Relaxed structures from a DFT study of the reaction O-SiH2I* + O → O-SiHI* + OH (hydrogen abstraction by a radical; following O-H* + SiH2I2 → O-SiH2I* + HI; the grafted Si is bonded to one O of the surface) on α-cristobalite SiO2(101) with 4.9 single silanols per nm²

They can include metastable forms, forms that only their symmetry keeps from distorting, and reference structures, such as a clean host or a free molecule. Many lattices were held, and may come from another functional. Learned potentials proposed many of the starting structures, and made any amorphous part.

A slab (17 H, 1 I, 65 O and 33 Si atoms, net moment 2 μB), relaxed in r2SCAN+rVV10 with the first 40 atoms held:
116
Lattice="12.8567 0 0 -2.0524 12.6918 0 0 0 25" pbc="T T F"
H 7.08 2.814 6
H 3.353 5.987 6
H -0.375 9.16 6
H 8.755 12.333 6
H 1.73 0.184 6.474
H 10.859 3.357 6.474
H 7.132 6.53 6.474
H 3.405 9.703 6.474
O 5.86 1.102 7.332
O 2.133 4.275 7.332
O 11.262 7.448 7.332
O 7.535 10.621 7.332
Si 6.589 2.542 7.355
Si 2.862 5.715 7.355
Si -0.866 8.888 7.355
Si 8.264 12.061 7.355
Si 2.254 0.294 7.843
O 9.266 0.518 7.774
Si 11.383 3.467 7.843
O 5.539 3.691 7.774
Si 7.656 6.64 7.843
O 1.812 6.864 7.774
Si 3.929 9.813 7.843
O 10.942 10.037 7.774
O 0 2.816 7.898
O 9.129 5.989 7.898
O 5.402 9.162 7.898
O 1.675 12.335 7.898
Si 5.232 0.017 8.345
O 2.383 1.84 8.29
Si 1.505 3.19 8.345
O 11.512 5.013 8.29
Si 10.634 6.363 8.345
O 7.785 8.186 8.29
Si 6.907 9.536 8.345
O 4.058 11.358 8.29
O 7.806 2.577 8.414
O 4.078 5.75 8.414
O 0.351 8.923 8.414
O 9.48 12.096 8.414
Si 10.778 11.239 8.845
Si 9.109 1.722 8.852
O 10.41 2.677 8.865
Si 5.378 4.893 8.857
O 6.682 5.847 8.865
Si 1.645 8.064 8.851
O 2.953 9.016 8.868
O -0.772 12.189 8.868
O 5.247 0.63 9.841
O 1.544 3.841 9.817
O 10.684 7.014 9.816
O 6.933 10.134 9.849
O 1.391 7.49 10.339
O 10.538 10.662 10.332
O 8.944 1.16 10.358
O 5.195 4.327 10.361
O 0.159 2.107 11.21
O 9.231 5.314 11.183
Si 10.015 6.729 11.247
Si 4.623 0.378 11.308
Si 0.893 3.551 11.258
O 5.463 8.495 11.291
Si 6.287 9.884 11.31
O 1.798 11.645 11.305
O -0.168 4.716 11.607
O 8.986 7.922 11.593
O 5.315 11.13 11.649
O 3.603 1.576 11.669
Si 11.077 10.833 11.845
Si 9.454 1.375 11.882
Si 5.685 4.528 11.895
Si 1.917 7.634 11.862
O 3.388 6.996 11.974
O -0.32 10.161 11.979
O 10.924 0.757 12.119
O 7.166 3.921 12.112
O 9.56 2.938 12.278
Si 8.709 4.308 12.35
O 5.785 6.086 12.308
O 2.036 9.185 12.31
O -1.623 12.385 12.262
O 5.808 0.403 12.41
Si 12.481 1.091 12.362
O 2.057 3.594 12.377
O 11.168 6.733 12.381
Si 4.889 7.434 12.387
O 7.449 9.858 12.444
Si 1.2 10.566 12.352
Si -0.385 5.848 12.747
O 8.411 0.597 12.838
Si 3.371 2.74 12.777
O 4.658 3.714 12.845
O 0.898 6.829 12.832
Si 8.803 9.033 12.754
O 10.043 10.066 12.824
Si 5.105 12.279 12.764
O -0.135 1.786 13.818
O 8.925 5.053 13.788
O 1.325 11.293 13.803
O 4.883 8.096 13.852
H 0.778 1.759 14.146
O 2.973 2.105 14.22
H 9.822 4.994 14.153
O -0.75 5.135 14.166
H 8.701 7.311 14.191
O 8.694 8.28 14.202
O 4.938 11.586 14.213
H -0.395 4.251 14.316
H 5.626 7.985 14.483
H 3.567 1.468 14.639
H 1.121 10.788 14.595
H 3.318 10.004 15.402
Si 4.284 11.116 15.609
O 6.869 7.83 15.67
H 7.264 8.676 15.941
I 5.106 0.301 16.655

A slab (16 H, 1 I, 64 O and 33 Si atoms, net moment 1 μB), relaxed in r2SCAN+rVV10 with the first 40 atoms held:
114
Lattice="12.8567 0 0 -2.0524 12.6918 0 0 0 25" pbc="T T F"
H 7.08 2.814 6
H 3.353 5.987 6
H -0.375 9.16 6
H 8.755 12.333 6
H 1.73 0.184 6.474
H 10.859 3.357 6.474
H 7.132 6.53 6.474
H 3.405 9.703 6.474
O 5.86 1.102 7.332
O 2.133 4.275 7.332
O 11.262 7.448 7.332
O 7.535 10.621 7.332
Si 6.589 2.542 7.355
Si 2.862 5.715 7.355
Si -0.866 8.888 7.355
Si 8.264 12.061 7.355
Si 2.254 0.294 7.843
O 9.266 0.518 7.774
Si 11.383 3.467 7.843
O 5.539 3.691 7.774
Si 7.656 6.64 7.843
O 1.812 6.864 7.774
Si 3.929 9.813 7.843
O 10.942 10.037 7.774
O 0 2.816 7.898
O 9.129 5.989 7.898
O 5.402 9.162 7.898
O 1.675 12.335 7.898
Si 5.232 0.017 8.345
O 2.383 1.84 8.29
Si 1.505 3.19 8.345
O 11.512 5.013 8.29
Si 10.634 6.363 8.345
O 7.785 8.186 8.29
Si 6.907 9.536 8.345
O 4.058 11.358 8.29
O 7.806 2.577 8.414
O 4.078 5.75 8.414
O 0.351 8.923 8.414
O 9.48 12.096 8.414
Si 9.104 1.721 8.844
O 10.411 2.671 8.866
Si 5.381 4.892 8.851
O 6.681 5.85 8.864
Si 1.65 8.066 8.858
O 2.954 9.019 8.864
Si 10.776 11.238 8.852
O -0.773 12.19 8.868
O 5.268 0.644 9.828
O 1.547 3.799 9.84
O 10.679 7.017 9.816
O 6.923 10.172 9.829
O 8.881 1.144 10.333
O 5.214 4.3 10.345
O 10.542 10.676 10.348
O 1.451 7.515 10.365
O 9.27 5.296 11.193
Si 4.628 0.387 11.279
O 0.144 2.115 11.29
Si 0.922 3.536 11.301
Si 10.025 6.728 11.256
O 5.504 8.51 11.279
Si 6.293 9.922 11.291
O 1.797 11.66 11.276
O 3.594 1.588 11.605
O -0.108 4.732 11.64
O 8.98 7.903 11.612
O 5.289 11.134 11.655
Si 9.434 1.334 11.839
Si 5.728 4.521 11.866
Si 1.953 7.685 11.9
Si 11.074 10.813 11.869
O 10.892 0.657 11.975
O -0.301 10.193 11.979
O 7.203 3.905 12.099
O 3.426 7.056 12.076
O 9.596 2.893 12.233
O 5.826 6.085 12.235
Si 8.754 4.268 12.342
O 2.056 9.237 12.345
O -1.663 12.363 12.339
O 5.801 0.43 12.392
Si 12.409 1.054 12.356
O 2.088 3.548 12.426
O 11.191 6.741 12.376
Si 4.962 7.445 12.383
O 7.48 9.929 12.389
Si 1.212 10.61 12.373
O 8.405 0.59 12.833
Si 3.438 2.715 12.756
O 4.693 3.729 12.829
Si -0.352 5.879 12.758
O 0.921 6.867 12.845
Si 8.771 9.03 12.759
O 10.066 10 12.838
Si 5.083 12.286 12.769
O 12.535 1.793 13.806
O 8.979 4.965 13.8
O 5.083 8.055 13.876
O 1.344 11.253 13.86
H 1.134 12.188 13.984
H 9.885 4.929 14.142
O 3.287 1.912 14.166
O -0.726 5.179 14.183
H 5.964 8.251 14.216
O 8.426 8.321 14.179
O 4.878 11.605 14.217
H 8.725 7.413 14.309
H -0.3 4.336 14.378
H 12.482 1.247 14.594
H 3.788 2.221 14.924
Si 4.071 11.746 15.628
H 3.743 10.38 16.108
I 7.61 0.103 17.292

A slab (16 H, 1 I, 64 O and 33 Si atoms, net moment 1 μB), relaxed in r2SCAN+rVV10 with the first 40 atoms held:
114
Lattice="12.8567 0 0 -2.0524 12.6918 0 0 0 25" pbc="T T F"
H 7.08 2.814 6
H 3.353 5.987 6
H -0.375 9.16 6
H 8.755 12.333 6
H 1.73 0.184 6.474
H 10.859 3.357 6.474
H 7.132 6.53 6.474
H 3.405 9.703 6.474
O 5.86 1.102 7.332
O 2.133 4.275 7.332
O 11.262 7.448 7.332
O 7.535 10.621 7.332
Si 6.589 2.542 7.355
Si 2.862 5.715 7.355
Si -0.866 8.888 7.355
Si 8.264 12.061 7.355
Si 2.254 0.294 7.843
O 9.266 0.518 7.774
Si 11.383 3.467 7.843
O 5.539 3.691 7.774
Si 7.656 6.64 7.843
O 1.812 6.864 7.774
Si 3.929 9.813 7.843
O 10.942 10.037 7.774
O 0 2.816 7.898
O 9.129 5.989 7.898
O 5.402 9.162 7.898
O 1.675 12.335 7.898
Si 5.232 0.017 8.345
O 2.383 1.84 8.29
Si 1.505 3.19 8.345
O 11.512 5.013 8.29
Si 10.634 6.363 8.345
O 7.785 8.186 8.29
Si 6.907 9.536 8.345
O 4.058 11.358 8.29
O 7.806 2.577 8.414
O 4.078 5.75 8.414
O 0.351 8.923 8.414
O 9.48 12.096 8.414
Si 9.107 1.72 8.849
O 10.409 2.676 8.864
Si 5.38 4.892 8.852
O 6.68 5.849 8.864
Si 1.649 8.065 8.858
O 2.954 9.02 8.865
Si 10.776 11.238 8.85
O -0.772 12.188 8.867
O 5.261 0.638 9.833
O 1.543 3.812 9.835
O 10.673 7.017 9.816
O 6.915 10.167 9.831
O 8.922 1.145 10.346
O 5.205 4.303 10.346
O 10.535 10.671 10.343
O 1.449 7.505 10.36
O 0.141 2.089 11.235
O 9.24 5.314 11.193
Si 4.623 0.379 11.286
Si 0.895 3.524 11.28
Si 10.013 6.737 11.254
O 5.498 8.512 11.297
Si 6.287 9.924 11.297
O 1.797 11.649 11.287
O 3.59 1.579 11.622
O -0.143 4.708 11.632
O 8.981 7.923 11.609
O 5.285 11.141 11.655
Si 9.443 1.353 11.865
Si 5.713 4.52 11.87
Si 1.946 7.663 11.897
Si 11.077 10.811 11.86
O -0.304 10.174 11.962
O 10.905 0.705 12.073
O 7.186 3.903 12.103
O 3.421 7.039 12.075
O 9.584 2.917 12.242
O 5.817 6.081 12.247
Si 8.732 4.286 12.346
O 2.053 9.215 12.342
O -1.631 12.365 12.306
O 5.792 0.431 12.402
Si 12.446 1.059 12.367
O 2.05 3.53 12.419
O 11.181 6.736 12.372
Si 4.951 7.442 12.395
O 7.476 9.941 12.391
Si 1.207 10.584 12.367
O 8.394 0.602 12.834
Si 3.409 2.723 12.755
O 4.675 3.72 12.827
Si -0.371 5.861 12.751
O 0.913 6.837 12.832
Si 8.77 9.045 12.761
O 10.064 10.017 12.837
Si 5.08 12.29 12.772
O -0.238 1.758 13.832
O 8.951 4.99 13.8
O 5.056 8.049 13.89
O 1.329 11.21 13.864
H 1.032 12.118 13.997
O 3.162 1.992 14.199
H 9.852 4.943 14.155
O -0.75 5.167 14.177
H 5.933 8.261 14.233
O 8.43 8.33 14.179
O 4.872 11.604 14.219
H 0.615 1.644 14.266
H 8.716 7.417 14.3
H -0.358 4.308 14.369
H 3.897 1.953 14.818
Si 4.05 11.791 15.617
H 3.685 10.446 16.125
I 7.561 0.191 17.266

A slab (16 H, 1 I, 64 O and 33 Si atoms, net moment 1 μB), relaxed in r2SCAN+rVV10 with the first 40 atoms held:
114
Lattice="12.8567 0 0 -2.0524 12.6918 0 0 0 25" pbc="T T F"
H 7.08 2.814 6
H 3.353 5.987 6
H -0.375 9.16 6
H 8.755 12.333 6
H 1.73 0.184 6.474
H 10.859 3.357 6.474
H 7.132 6.53 6.474
H 3.405 9.703 6.474
O 5.86 1.102 7.332
O 2.133 4.275 7.332
O 11.262 7.448 7.332
O 7.535 10.621 7.332
Si 6.589 2.542 7.355
Si 2.862 5.715 7.355
Si -0.866 8.888 7.355
Si 8.264 12.061 7.355
Si 2.254 0.294 7.843
O 9.266 0.518 7.774
Si 11.383 3.467 7.843
O 5.539 3.691 7.774
Si 7.656 6.64 7.843
O 1.812 6.864 7.774
Si 3.929 9.813 7.843
O 10.942 10.037 7.774
O 0 2.816 7.898
O 9.129 5.989 7.898
O 5.402 9.162 7.898
O 1.675 12.335 7.898
Si 5.232 0.017 8.345
O 2.383 1.84 8.29
Si 1.505 3.19 8.345
O 11.512 5.013 8.29
Si 10.634 6.363 8.345
O 7.785 8.186 8.29
Si 6.907 9.536 8.345
O 4.058 11.358 8.29
O 7.806 2.577 8.414
O 4.078 5.75 8.414
O 0.351 8.923 8.414
O 9.48 12.096 8.414
Si 9.109 1.722 8.851
O 10.41 2.678 8.865
Si 5.378 4.892 8.853
O 6.68 5.849 8.865
Si 1.651 8.065 8.855
O 2.953 9.022 8.867
Si 10.776 11.238 8.85
O -0.772 12.188 8.869
O 5.24 0.631 9.842
O 1.536 3.84 9.818
O 10.673 7.018 9.816
O 6.92 10.167 9.83
O 5.194 4.3 10.345
O 10.532 10.663 10.339
O 8.942 1.158 10.356
O 1.457 7.494 10.356
O 0.142 2.127 11.229
O 9.201 5.348 11.196
Si 9.991 6.761 11.248
Si 4.601 0.41 11.307
Si 0.878 3.57 11.26
O 5.448 8.549 11.29
Si 6.264 9.947 11.285
O 1.755 11.689 11.321
O 3.597 1.627 11.647
O -0.174 4.749 11.596
O 8.969 7.962 11.585
O 5.281 11.187 11.611
Si 9.441 1.392 11.881
Si 5.684 4.533 11.873
Si 1.929 7.675 11.896
Si 11.049 10.834 11.862
O -0.341 10.177 12.005
O 10.906 0.77 12.137
O 7.157 3.92 12.121
O 3.403 7.069 12.13
O 5.802 6.104 12.213
O 9.559 2.959 12.252
O 2.024 9.234 12.317
O -1.653 12.39 12.268
O 5.778 0.436 12.42
Si 12.464 1.102 12.376
O 2.04 3.625 12.382
Si 8.699 4.321 12.352
O 11.147 6.759 12.381
Si 4.945 7.464 12.393
O 7.438 9.953 12.397
Si 1.173 10.606 12.372
Si -0.399 5.88 12.737
Si 8.743 9.067 12.75
O 8.382 0.635 12.836
Si 3.362 2.776 12.77
O 4.642 3.762 12.842
O 0.879 6.867 12.831
O 10.024 10.055 12.843
Si 5.079 12.312 12.754
O -0.145 1.793 13.832
O 8.921 5.037 13.803
O 1.306 11.327 13.825
O 5.135 8.063 13.888
H 0.768 1.763 14.158
O 2.976 2.127 14.209
H 9.824 4.986 14.151
O -0.762 5.162 14.155
H 8.686 7.4 14.243
H 6.046 8.165 14.197
O 8.408 8.321 14.157
O 4.926 11.575 14.181
H -0.393 4.285 14.313
H 3.579 1.491 14.621
H 1.106 10.819 14.615
H 3.409 10.058 15.551
Si 4.366 11.195 15.646
I 5.203 0.428 16.618
